Simulation summary

a CdBr2/HfSe3 van der Waals heterostructure was studied in HSE06 with r2SCAN's spin-orbit shift, where its theoretical band gap E_g of HfSe3 equals 1.05 eV and its theoretical band gap E_g of CdBr2 equals 4.38 eV.
the monoclinic Bi2Se3O10(100)/monoclinic ScTaO4(110) interface was studied in r2SCAN+rVV10, where its W_sep equals 0.639 J/m^2, its shortest interfacial contact distance equals 1.78 Å and its dipole-induced potential shift at the interface equals 0.468 eV.
Within r2SCAN+rVV10 with HSE06 band edges, a film of hexagonal NdGa2(10-11) on cubic CdS(110) (remark: this method failed a lab check: a barrier's change between two metals on one substrate; 4f levels left out) is found to have a Schottky barrier to the conduction band of 0.442 eV and a Schottky barrier to the valence band of 1.67 eV.
Within r2SCAN+rVV10 with HSE06 band edges, the cubic Si(100)/cubic SrZrO3(100) heterojunction is found to have a valence-band edge of Si above that of SrZrO3 of 3.29 eV and a conduction-band edge of Si above that of SrZrO3 of -0.447 eV.
Within r2SCAN+rVV10, Li2ScZn4 (space group I4/mmm) is found to have a W_adh with MgO(001) (DFT, r²SCAN+rVV10) of 0.89 J/m^2 and a r2SCAN+rVV10 wetting ratio with MgO(001) of 0.37.
Within r2SCAN+rVV10 with HSE06 band edges, the orthorhombic YF3(010)/orthorhombic SiB3(010) heterojunction is found to have a valence-band edge of YF3 above that of SiB3 of -5.83 eV and a conduction-band edge of YF3 above that of SiB3 of 2.30 eV.
ordered Ga0.8Al0.2As (space group R3m) (partner: Mg(0001), face: (1 1 0)) was studied in r2SCAN+rVV10, where its work of adhesion to Mg(0001) (r2SCAN+rVV10) equals 1.09 J/m^2, its adhesion-to-cohesion ratio for contact with magnesium (0001) at the r²SCAN-rVV10 level equals 0.77 and its interface energy with Mg(0001) (r2SCAN+rVV10) equals 0.50 J/m^2.
the tetragonal ZnCN2(110)/cubic Si(100) heterojunction, lattice match 2 was studied in r2SCAN+rVV10 with HSE06 band edges, where its valence-band edge of ZnCN2 above that of Si equals -2.66 eV and its conduction-band edge of ZnCN2 above that of Si equals 1.15 eV.